Calculated properties

[r2SCAN+rVV10] Mn₂P₂S₃Se₃ (space group R3, rhombohedral), (0001) plane strained biaxially by +1%, remaining dimensions unchanged: net magnetization = 0.0 μB/atom
[MACE-MPA-0 (machine-learned potential)] LaAuSn (space group P6₃mc, hexagonal): E_f = -0.9 eV atom⁻¹